Computed values

At the DFT (r2SCAN) level, Ni9ZnP2 (space group P4/mmm) shows a N(E) within ~0.4 eV of EF of 0.768 states/eV per atom, an isotropic shear modulus μ (Hill approximation) of 85.42 GPa, an E_VRH of 226.5 GPa, an elastic modulus C11 of 301.4 GPa, an elastic modulus C12 of 176.8 GPa and an elastic modulus C13 of 174.1 GPa.
At the EAM (force field) level, Cu2Ag (space group C2/m) shows an atomic volume of 13.7 Å³/atom.